Simulation summary

We ran r²SCAN+rVV10 on the reaction SnH4(g) → SnH3* + H* (dissociative adsorption) at two neighbouring rebonded atoms at a step's foot (bare Si and bare Si) on otherwise H-terminated Si(001)-(2×1) with rebonded SB steps (4.73 nm² simulation cell) and found that its Sn-Si internuclear distance across the new bond in the optimized product structure is 2.57 Å and its H-Si internuclear distance across the new bond in the optimized product structure is 1.49 Å.